formula  space group  system  method  remark  result
HfTiPtS6  P3m1  neutral Hf-on-Pt antisite, 36-atom cell  HSE06+D3  -  avg. 1NN radial relaxation around the defect (+ outward, − inward) 0.163 angstrom; largest atomic shift in the host crystal 0.240 angstrom
BiSb2GaTe6  #8  neutral vacancy on the Te sublattice (V_Te) (site 5 of 6), periodic cell with 30 atoms  rVV10  -  avg. 1NN radial relaxation around the defect (+ outward, − inward) -0.264 angstrom; largest atomic shift in the host crystal 0.599 angstrom
Ru2CoAgAl4  #166  neutral vacancy on the Al sublattice (V_Al) (14-fold site), periodic cell with 32 atoms  r2SCAN  -  avg. 1NN radial relaxation around the defect (+ outward, − inward) -0.014 angstrom; largest atomic shift in the host crystal 0.075 angstrom
In5Ga2As7  #160  neutral vacancy on the Ga sublattice (V_Ga) (site 2 of 2), periodic cell with 42 atoms  r2SCAN  -  avg. 1NN radial relaxation around the defect (+ outward, − inward) -0.087 angstrom; largest atomic shift in the host crystal 0.470 angstrom
BaSrZnWO6  #216  neutral vacancy on the Ba sublattice (V_Ba), periodic cell with 40 atoms  r2SCAN  -  avg. 1NN radial relaxation around the defect (+ outward, − inward) 0.044 angstrom; largest atomic shift in the host crystal 0.100 angstrom
Cu2MnSbS4  I-42m  neutral Sb vacancy, 32-atom cell  r2SCAN  -  avg. 1NN radial relaxation around the defect (+ outward, − inward) -0.029 angstrom; largest atomic shift in the host crystal 0.137 angstrom
Sn2GeSi5  #35  neutral Sn antisite on the Ge site (Sn_Ge), periodic cell with 32 atoms  r2SCAN  -  avg. 1NN radial relaxation around the defect (+ outward, − inward) 0.131 angstrom; largest atomic shift in the host crystal 0.136 angstrom
Na3Ca3InP4  P63mc  neutral Ca-on-Na antisite, 44-atom cell  r2SCAN  -  avg. 1NN radial relaxation around the defect (+ outward, − inward) -0.008 angstrom; largest atomic shift in the host crystal 0.145 angstrom
ZrRh8Sb2  Immm  neutral Sb vacancy, 33-atom cell  r2SCAN  -  avg. 1NN radial relaxation around the defect (+ outward, − inward) -0.125 angstrom; largest atomic shift in the host crystal 0.275 angstrom
InGa5N5Sb  P3m1  neutral Ga vacancy (site 2 of 5), 36-atom cell  r2SCAN  -  avg. 1NN radial relaxation around the defect (+ outward, − inward) -0.001 angstrom; largest atomic shift in the host crystal 0.075 angstrom
Cd5Zn2S7  Cm  neutral S vacancy (site 4 of 7), 28-atom cell  r2SCAN  -  avg. 1NN radial relaxation around the defect (+ outward, − inward) -0.333 angstrom; largest atomic shift in the host crystal 0.627 angstrom
NbPdCu4  #216  neutral vacancy on the Pd sublattice (V_Pd), periodic cell with 24 atoms  r2SCAN  -  avg. 1NN radial relaxation around the defect (+ outward, − inward) -0.011 angstrom; largest atomic shift in the host crystal 0.013 angstrom
TiRu6Al5  #139  neutral vacancy on the Al sublattice (V_Al) (site 2 of 3), periodic cell with 24 atoms  r2SCAN  -  avg. 1NN radial relaxation around the defect (+ outward, − inward) -0.061 angstrom; largest atomic shift in the host crystal 0.097 angstrom
Pb2Ti4O9F2  C2/m  neutral Ti vacancy (next to 1 F and 5 O), 34-atom cell  r2SCAN  -  avg. 1NN radial relaxation around the defect (+ outward, − inward) 0.265 angstrom; largest atomic shift in the host crystal 0.914 angstrom
Ti6PdSb2  #157  neutral vacancy on the Sb sublattice (V_Sb), periodic cell with 27 atoms  r2SCAN  -  avg. 1NN radial relaxation around the defect (+ outward, − inward) -0.038 angstrom; largest atomic shift in the host crystal 0.126 angstrom
TaW5Mo4  P4/mmm  neutral W vacancy (site 2 of 3), 40-atom cell  r2SCAN  -  avg. 1NN radial relaxation around the defect (+ outward, − inward) -0.040 angstrom; largest atomic shift in the host crystal 0.058 angstrom
Mg3Ru2Ga3  #189  neutral vacancy on the Ru sublattice (V_Ru), periodic cell with 24 atoms  r2SCAN  -  avg. 1NN radial relaxation around the defect (+ outward, − inward) 0.003 angstrom; largest atomic shift in the host crystal 0.098 angstrom
Cs2ZrO3  Cmcm  neutral O vacancy (3-fold site), 36-atom cell  r2SCAN  -  avg. 1NN radial relaxation around the defect (+ outward, − inward) 0.186 angstrom; largest atomic shift in the host crystal 0.186 angstrom
TlAsSe3  #4  neutral vacancy on the Se sublattice (V_Se) (site 2 of 3), periodic cell with 40 atoms  r2SCAN  -  avg. 1NN radial relaxation around the defect (+ outward, − inward) -0.599 angstrom; largest atomic shift in the host crystal 0.874 angstrom
In8PAs6Sb  #42  neutral vacancy on the In sublattice (V_In) (next to 3 As and 1 Sb), periodic cell with 32 atoms  r2SCAN  -  avg. 1NN radial relaxation around the defect (+ outward, − inward) -0.375 angstrom; largest atomic shift in the host crystal 0.598 angstrom
W2IrCo  P4/mmm  neutral Co-on-Ir antisite, 32-atom cell  r2SCAN  -  avg. 1NN radial relaxation around the defect (+ outward, − inward) -0.033 angstrom; largest atomic shift in the host crystal 0.042 angstrom
Au3InSnBi  #146  neutral vacancy on the Sn sublattice (V_Sn), periodic cell with 24 atoms  PBEsol  -  avg. 1NN radial relaxation around the defect (+ outward, − inward) -0.341 angstrom; largest atomic shift in the host crystal 0.850 angstrom
Mg5PtZn4  #123  neutral Pt antisite on the Zn site (Pt_Zn) (8-fold site), periodic cell with 40 atoms  r2SCAN  -  avg. 1NN radial relaxation around the defect (+ outward, − inward) -0.074 angstrom; largest atomic shift in the host crystal 0.225 angstrom
LaPd6In  #123  neutral vacancy on the Pd sublattice (V_Pd) (next to 2 In, 2 La and 8 Pd), periodic cell with 32 atoms  r2SCAN  -  avg. 1NN radial relaxation around the defect (+ outward, − inward) -0.024 angstrom; largest atomic shift in the host crystal 0.119 angstrom
Sr2RhCoSi2  P-4m2  neutral Co vacancy, 24-atom cell  r2SCAN  -  avg. 1NN radial relaxation around the defect (+ outward, − inward) -0.068 angstrom; largest atomic shift in the host crystal 0.137 angstrom
ZrAgZn2  #123  neutral Zr antisite on the Ag site (Zr_Ag), periodic cell with 32 atoms  r2SCAN  -  avg. 1NN radial relaxation around the defect (+ outward, − inward) 0.069 angstrom; largest atomic shift in the host crystal 0.074 angstrom
Fr2RbGaF6  #225  neutral vacancy on the F sublattice (V_F), periodic cell with 30 atoms  r2SCAN  -  avg. 1NN radial relaxation around the defect (+ outward, − inward) -0.062 angstrom; largest atomic shift in the host crystal 0.070 angstrom
In2Al2NP3  #156  neutral vacancy on the In sublattice (V_In) (next to 3 N and 1 P), periodic cell with 32 atoms  r2SCAN  -  avg. 1NN radial relaxation around the defect (+ outward, − inward) 0.241 angstrom; largest atomic shift in the host crystal 0.406 angstrom
LaPt2Zn2  P4/mmm  neutral Pt vacancy, 30-atom cell  r2SCAN  -  avg. 1NN radial relaxation around the defect (+ outward, − inward) -0.036 angstrom; largest atomic shift in the host crystal 0.095 angstrom
ZrBr2I2  #2  neutral vacancy on the Zr sublattice (V_Zr), periodic cell with 30 atoms  r2SCAN+D3(BJ)  doubtful: the result may have an error that comes from the set-up or the analysis  avg. 1NN radial relaxation around the defect (+ outward, − inward) -1.005 angstrom
CaTcF6  #225  neutral vacancy on the Ca sublattice (V_Ca), periodic cell with 32 atoms  r2SCAN  -  avg. 1NN radial relaxation around the defect (+ outward, − inward) 0.124 angstrom; largest atomic shift in the host crystal 0.124 angstrom
Ba4N2HBr  R-3m  neutral Ba vacancy (3-fold site), 32-atom cell  HSE06  -  avg. 1NN radial relaxation around the defect (+ outward, − inward) 0.280 angstrom; largest atomic shift in the host crystal 0.282 angstrom